crystal, symmetry, theory, result, observed
orthorhombic Ta2O5 (tantala), Pmmn, r2SCAN meta-GGA, density 7.59 g/cm³; energy above competing phases 14 meV/atom; cohesive energy 7.38 eV/atom, "Ta2O5 (rhombic): density 8.2 g/cm³, cohesive energy 7.1745 eV per atom (0 K)"
Ti14V8SiCH3Se42, R3, r²SCAN+rVV10, density 4.80 g/cm³; energy above competing phases 44 meV/atom; cohesive energy 4.58 eV/atom; states at Fermi level 0.27 per eV per atom, -
hexagonal FeB (iron monoboride), P-6m2, r2SCAN meta-GGA, formation energy 0.06 eV per atom, "FeB (orthorhombic, Pnma): formation enthalpy -71.1 kJ/mol (298.15 K)"
monoclinic ordered CoSe0.375S1.625, Pm, r2SCAN meta-GGA, formation energy -0.42 eV per atom, -